Calculated properties

We ran DFT-PBEsol on MnFe3 in Pm-3m (remark: doubtful) and found that its total magnetic moment per atom is 0.3 Bohr magnetons per atom.
We ran HISS on Co1 Hf1 Pt2 in P4/mmm and found that its total magnetic moment per atom is 0.3 Bohr magnetons per atom.
When Fe2 V1 in I4/mmm is calculated with r2SCAN+SOC (remark: doubtful), the total magnetic moment per atom is 1.1 Bohr magnetons per atom.
We ran DFT-HSE06 on Fe2 Ni2 Tl1 in R-3m and found that its total magnetic moment per atom is 1.5 Bohr magnetons per atom.